Simulation summary

With r²SCAN, we obtain for orthorhombic MgSi2B12 in Pnma, orthorhombic (T = 600 K) a 3rd-order/2nd-order force ratio in percent for thermal displacements with classical statistics of 17, a Γ_4ph as a percentage of Γ_total for heat-carrying phonons of 7 and a percent of lattice heat conduction due to interband phonon tunneling of 8.
With r2SCAN+U, we obtain for hexagonal Zn2Mn3O8 in P63mc, hexagonal (T = 600 K) a frequency at 50% cumulative lattice thermal conductivity for 100 nm grains of 85 cm-1 and a frequency at 90% cumulative lattice thermal conductivity for 100 nm grains of 280 cm-1.
With r²SCAN, we obtain for orthorhombic Ca2BN2H in Pnma, orthorhombic a NN B–N separation of 1.32 Å, a NN Ca–N separation of 2.33 Å and a NN Ca–H separation of 2.35 Å.
Calculations on mobile electrons in rhombohedral ordered Mg0.5Cd0.5S in R3m, rhombohedral with r2SCAN+SOC yield a highest power factor normalised by the relaxation time at 300 K of 1.9 ×10¹⁰ W/(m K² s), a highest power factor normalised by the relaxation time at 600 K of 5.2 ×10¹⁰ W/(m K² s) and a highest power factor normalised by the relaxation time at 900 K of 9.4 ×10¹⁰ W/(m K² s).